First-principles data

Crystal & Space group & System & Functional & Remark & Result \\
\hline
HfTiGa2As2 & C2, monoclinic & (100) surface plane, 8.9 Å thick & DFT (PBEsol) & - & near-Fermi-level density of states (DOS, window half-width ≈ 0.2 eV) 0.616 states/eV per atom \\
Cu (111) surface & #225 & d$_{slab}$ = 4.1 Å & BLYP & - & near-Fermi-level density of states (DOS, window half-width ≈ 0.2 eV) 0.341 states/eV per atom \\
TaMo$_{4}$ (110) surface & #87 & d$_{slab}$ = 9.9 Å & rev-vdW-DF2 & - & near-Fermi-level density of states (DOS, window half-width ≈ 0.2 eV) 0.672 states/eV per atom \\
B2 CoGa & Pm-3m & (110) surface, 10.2 Å film & DFT (PBE) & - & near-Fermi-level density of states (DOS, window half-width ≈ 0.2 eV) 0.670 states/eV per atom \\
Ta2W2CN3 & P3m1 & - & DFT (PBEsol) & - & near-Fermi-level density of states (DOS, window half-width ≈ 0.2 eV) 0.251 states/eV per atom; Voigt–Reuss–Hill shear modulus 231.0 GPa; E$_{VRH}$ 575.9 GPa; elastic tensor component C$_{11}$ 679.5 GPa; elastic tensor component C$_{12}$ 201.4 GPa; elastic tensor component C$_{13}$ 211.3 GPa \\
SrNi$_{2}$Ge$_{2}$ & #139 & - & vdW-DF-C09 & - & near-Fermi-level density of states (DOS, window half-width ≈ 0.2 eV) 0.629 states/eV per atom \\
TaWGe$_{2}$Si$_{2}$ (100) surface & #12 & d$_{slab}$ = 4.1 Å & DFT (PBE) & - & near-Fermi-level density of states (DOS, window half-width ≈ 0.2 eV) 0.877 states/eV per atom \\
TiTaO$_{4}$ (100) surface & #119 & d$_{slab}$ = 5.9 Å & DFT (PBE) & - & near-Fermi-level density of states (DOS, window half-width ≈ 0.2 eV) 0.408 states/eV per atom; electron spin polarization in an energy window around E$_{F}$ 34.11 %; maximum local spin moment 0.134 μB \\
Hf$_{2}$P$_{3}$I$_{3}$ & #6 & - & DFT (PBEsol) & - & near-Fermi-level density of states (DOS, window half-width ≈ 0.2 eV) 0.189 states/eV per atom \\
NbP & P-6m2 & (11-20) surface, 6.6 Å film & DFT (PBEsol) & - & near-Fermi-level density of states (DOS, window half-width ≈ 0.2 eV) 0.650 states/eV per atom \\
ZrNiGe$_{2}$ (100) surface & #31 & d$_{slab}$ = 3.9 Å & RPBE & doubtful & near-Fermi-level density of states (DOS, window half-width ≈ 0.2 eV) 0.456 states/eV per atom \\
D022 TiAl$_{3}$ (100) surface & #139 & d$_{slab}$ = 3.8 Å & RPBE & - & near-Fermi-level density of states (DOS, window half-width ≈ 0.2 eV) 1.076 states/eV per atom \\